Computed values

r2SCAN+rVV10//rev-vdW-DF2 run on the reaction CCHCHCHC* → CCHCHCC* + H* on Al/Co-terminated CoAl(110) (remark: not checked against measurements; the energy of spin polarization is rev-vdW-DF2's; the slab's lower magnetic state isn't used) finished: reaction energy (each species adsorbed separately) = 0.25 eV
r2SCAN meta-GGA run on amorphous In-Ga-Zn oxide (In:Ga:Zn = 1:3:2), Ga atom (bonded to 4 O; 2.75 Å from the defect) at interstitial H (charge -1; as a hydroxyl; nearest metals Ga at 2.4 Å, Ga at 2.5 Å, Ga at 2.5 Å, Ga at 2.7 Å and In at 3.3 Å) (remark: such values missed their lab check; a learned potential made the glass; it may ionize in a larger cell; metals trap two of the electrons, and in HSE06 such forms are almost never as stable as charge +1) finished: quadrupole coupling C_Q of ⁷¹Ga = 16.7 MHz, field-gradient asymmetry η = 0.58
r2SCAN meta-GGA run on interstitial C at the (111) twin boundary in MnP-type NiSi, most stable interstitial site, one solute atom per 1.14 nm² (remark: not checked against measurements) finished: segregation energy from an interstitial site in bulk NiSi (negative if bound) = -1.70 eV
optB88-vdW//rev-vdW-DF2 run on hexagonal ruthenium carbide (RuC) (space group No. 187) (remark: not checked against measurements; has imaginary modes) finished: harmonic enthalpy of formation at 298 K = 0.583 eV/atom
LAK on r2SCAN geometries run on amorphous InGaZnO4 quenched at 3 K/ps, Zn atom (bonded to 4 O at 1.89 to 2.06 Å) (the higher in coupling of 2 such), non-defective cell, melt-quench realization 4 (remark: such values missed their lab check; a learned potential made the glass) finished: quadrupole coupling C_Q of ⁶⁷Zn = -21.5 MHz
transition-state theory on ωB97M-V//r2SCAN+rVV10 run on amorphous Al2O3 with 7.2 OH per nm², reaction [C6H13S]* + Mo(CO)6 → [C6H13S]Mo(CO)5* + CO at a full inhibitor layer of hexanethiol (bound by HexSH + OH* → C6H13S* + H2O; 4.5 per nm²), less one molecule per cell,, 1.11 nm² cell, gas at 10 Pa (remark: not checked against measurements; one patch of a glass that a learned potential made; the slab has a lower form; with estimated vibrations) finished: Arrhenius activation energy of the reaction from the adsorbed state (250 °C) = 2.27 eV, log10 of the rate constant of the reaction from the adsorbed state in s⁻¹ (250 °C) = -9.6, log10 of the reverse rate constant in s⁻¹ (250 °C) = 2.7, log10 of the reaction probability per collision (250 °C) = -21.5
ωB97M-V//ωB97X-D3(BJ) run on the gas-phase dissociation SiHI2 → SiI2 + H (remark: not checked against measurements) finished: bond dissociation energy at 0 K = 2.00 eV
r2SCAN on r2SCAN+rVV10 geometries run on low-density amorphous SiO2, one H2O molecule, most stable site in a single supercell, center 2.69 Å from the nearest unperturbed host atom, shortest guest–host distance d(H–O) = 2.11 Å (remark: not checked against measurements; the glass is a bond-switching model) finished: solution energy (from the free gas, negative if bound) = -0.29 eV
LAK + defect scattering theory run on cubic rhodium aluminide (RhAl) (space group No. 221), aluminum antisite on the rhodium site (remark: not checked against measurements) finished: residual resistivity in the dilute limit = 16.6 μΩ cm per at.%
PBE0-D3(BJ)//ωB97X-D3(BJ) run on oxygen atom transfer between Pt(CH3)2 and N2O to give PtO(CH3)2 and N2 in the gas phase (remark: the same calculation in ωB97M-V missed its lab check on activation energies) finished: activation enthalpy at 298 K (from separated reactants, singlet path) = 109.9 kJ/mol
ωB97X-D3(BJ) run on gaseous SiH(NEt2)⁺, doublet, cation of: (diethylamido)hydridosilicon finished: Hirshfeld charge on the Si atom = 0.63 e, Hirshfeld charge on the lone H on the central Si = 0.02 e, Hirshfeld charge on the diethylamido ligand = 0.35 e, Hirshfeld spin population on the Si atom = 0.76, Hirshfeld spin population on the lone H on the central Si = 0.13, Hirshfeld spin population on the diethylamido ligand = 0.11
HSE06 band edges on the r2SCAN+rVV10 line-up run on wurtzite-phase AlN(0001) capacitor with SrO-terminated SrMoO3(001) top and bottom electrodes shorted together, 8 cation planes thick, cubic perovskite SrMoO3 strained to fit the film, single domain (remark: this method missed its lab check; an electrode reconstructed; an interface reacted; sensitive to spin) finished: electron barrier (interface that the polarization points away from) = 4.20 eV, electron barrier (interface that the polarization points toward) = 0.66 eV, hole barrier (interface that the polarization points away from) = 1.34 eV, hole barrier (interface that the polarization points toward) = 4.89 eV
ωB97M-V//r2SCAN+rVV10 run on 4H-SiC(000-1) with bilayer-height steps and H termination away from the reaction site, reaction SiH3CH3(g) → SiH2CH3* + H* (dissociative adsorption) at two neighbouring atoms of a step's edge (bare Si and bare Si), periodic surface cell, 2.62 nm² (remark: r2SCAN+rVV10 missed its lab check on barriers; a barrierless path may exist; a spin crossing wasn't calculated; its electronic state is in doubt) finished: activation barrier (from the adsorbed state) = 0.14 eV, reverse barrier = 3.20 eV, overall barrier (largest rise from any state to a later one) = 0.14 eV
ωB97M-V/SMD//B3LYP-D4 run on third transition state in the aqueous cleavage of the Si-Ge bond of Si(OH)3-GeH3 (a cluster model of SiGe) by F⁻, 3 further explicit waters, etchant at 1 mol/L, associative path; at this point: H transfer finished: intrinsic atomic orbital charge on the central Si = 1.96 e, intrinsic atomic orbital charge on the leaving Ge = -0.11 e
r2SCAN-D4//ωB97X-D3(BJ) run on gas-phase ion-pair process e⁻ + S(NH2)2 → H2NS⁺ + NH2⁻ + e⁻ (remark: not checked against measurements) finished: thermochemical threshold energy at 0 K = 10.72 eV
r2SCAN + Boltzmann transport with a constant mean free path run on tetragonal SrPd2Bi2 (space group No. 129), DFT-r2SCAN optimised crystal structure (remark: this method missed its lab check; without dispersion, so weakly bound layers or chains may lie too far apart; so anisotropic that a polycrystal's value can lie far from the mean) finished: apparent carrier density from the size of the mean Hall coefficient at 295 K = 2.49 ×10²² cm⁻³, Hall mobility at 295 K per nm of mean free path = 1.28 cm²/(V s)